At the DFT (PBE) level, Al2PAs (P-4m2) shows a frequency of the lowest Γ-point optical mode (negative values denote imaginary frequencies) of 120.7 cm⁻¹.
According to DFT (PBEsol), rock-salt scandium mononitride (Fm-3m) (-3% biaxial strain in the (001) plane, other dimensions held) has a frequency of the lowest Γ-point optical mode (negative values denote imaginary frequencies) of 279.1 cm⁻¹.
At the DFT (PBE) level, Cd2HfSnO6 (R3) shows a frequency of the lowest Γ-point optical mode (negative values denote imaginary frequencies) of 73.63 cm⁻¹.
At the DFT (PBEsol) level, ThGa2 (I41/amd) (-0.8% biaxial strain in the (001) plane) shows a frequency of the lowest Γ-point optical mode (negative values denote imaginary frequencies) of 56.69 cm⁻¹.
According to MACE-MPA-0 (machine-learned potential), CaCdAsI (P-6m2) has a frequency of the lowest Γ-point optical mode (negative values denote imaginary frequencies) of -58.52 cm⁻¹.
At the PET-OMat-S (machine-learned potential) level, ordered Hf0.75Zr0.25 (Pmm2) (+2.4% biaxial strain in the (010) plane) shows a frequency of the lowest Γ-point optical mode (negative values denote imaginary frequencies) of 66.10 cm⁻¹.
At the PET-OMAD-S (machine-learned potential) level, GaBN2 (R3m) shows a frequency of the lowest Γ-point optical mode (negative values denote imaginary frequencies) of 260.7 cm⁻¹.
At the rVV10 level, CdCl2-type cobalt dichloride (R-3m) (-0.8% uniaxial strain along [11-20]) shows a frequency of the lowest Γ-point optical mode (negative values denote imaginary frequencies) of 151.0 cm⁻¹.